DFT results

compound & space group & theory & result \\
\hline
CaNiSn$_4$ & Cmcm, No. 63 & r2SCAN meta-GGA & interband ε$_2$ at 3 eV 15; interband ε$_2$ at 5 eV 6.1 \\
Zr$_5$Pb$_3$Se & P6$_3$/mcm, No. 193 & r2SCAN meta-GGA & interband ε$_2$ at 0.5 eV 56; interband ε$_2$ at 0.75 eV 49; interband ε$_2$ at 1 eV 29; interband ε$_2$ at 1.25 eV 23; interband ε$_2$ at 1.5 eV 20; interband ε$_2$ at 2 eV 17 \\
NbAu3Zn2 & P4/mmm & r2SCAN meta-GGA & interband ε$_2$ at 3 eV 15; interband ε$_2$ at 5 eV 5.7 \\
Rh$_4$PtZn$_2$Sn & P4/mmm, No. 123 & r2SCAN meta-GGA & interband ε$_2$ at 3 eV 14; interband ε$_2$ at 5 eV 6.4 \\
Y3Pd4Zn2 & C2/m & r2SCAN meta-GGA & interband ε$_2$ at 0.5 eV 81; interband ε$_2$ at 0.75 eV 46; interband ε$_2$ at 1 eV 37; interband ε$_2$ at 1.25 eV 30; interband ε$_2$ at 1.5 eV 20; interband ε$_2$ at 2 eV 12 \\
Ca$_2$GaGe$_3$ & Fmmm, No. 69 & r2SCAN meta-GGA & interband ε$_2$ at 0.5 eV 51; interband ε$_2$ at 0.75 eV 34; interband ε$_2$ at 1 eV 23; interband ε$_2$ at 1.25 eV 16; interband ε$_2$ at 1.5 eV 13; interband ε$_2$ at 2 eV 13 \\
ScZr5P6 & C2/m & r2SCAN meta-GGA & interband ε$_2$ at 0.5 eV 42; interband ε$_2$ at 0.75 eV 16; interband ε$_2$ at 1 eV 11; interband ε$_2$ at 1.25 eV 8.4; interband ε$_2$ at 1.5 eV 6.7; interband ε$_2$ at 2 eV 7.6 \\
PdAu$_2$Ga$_8$ & C2/m, No. 12 & r2SCAN meta-GGA & interband ε$_2$ at 0.5 eV 121; interband ε$_2$ at 0.75 eV 79; interband ε$_2$ at 1 eV 63; interband ε$_2$ at 1.25 eV 45; interband ε$_2$ at 1.5 eV 38; interband ε$_2$ at 2 eV 23 \\
Mg$_6$Ni$_2$Ga & Immm, No. 71 & r2SCAN meta-GGA & interband ε$_2$ at 0.5 eV 94; interband ε$_2$ at 0.75 eV 64; interband ε$_2$ at 1 eV 43; interband ε$_2$ at 1.25 eV 33; interband ε$_2$ at 1.5 eV 31; interband ε$_2$ at 2 eV 23 \\
TaW$_2$ & I4/mmm, No. 139 & r2SCAN meta-GGA & interband ε$_2$ at 3 eV 20; interband ε$_2$ at 5 eV 18 \\
Mg$_2$Zn & Pnma, No. 62 & r2SCAN meta-GGA & interband ε$_2$ at 3 eV 5.2; interband ε$_2$ at 5 eV 1.0 \\
LaAg$_2$Zn$_9$ & R$\bar{3}$m, No. 166 & r2SCAN meta-GGA & interband ε$_2$ at 0.5 eV 69; interband ε$_2$ at 0.75 eV 45; interband ε$_2$ at 1 eV 48; interband ε$_2$ at 1.25 eV 43; interband ε$_2$ at 1.5 eV 38; interband ε$_2$ at 2 eV 37 \\
NbBi & Pmma, No. 51 & r2SCAN+rVV10 & interband ε$_2$ at 3 eV 19; interband ε$_2$ at 5 eV 11 \\
LaMgIn2 & P4/mmm & r2SCAN meta-GGA & interband ε$_2$ at 3 eV 6.3; interband ε$_2$ at 5 eV 7.8 \\
Ni$_8$Si$_2$P & C2/m, No. 12 & r2SCAN meta-GGA & interband ε$_2$ at 3 eV 12; interband ε$_2$ at 5 eV 8.0 \\
Ca$_5$Al$_2$ & Ibam, No. 72 & r2SCAN meta-GGA & interband ε$_2$ at 0.5 eV 39; interband ε$_2$ at 0.75 eV 38; interband ε$_2$ at 1 eV 34; interband ε$_2$ at 1.25 eV 32; interband ε$_2$ at 1.5 eV 28; interband ε$_2$ at 2 eV 14 \\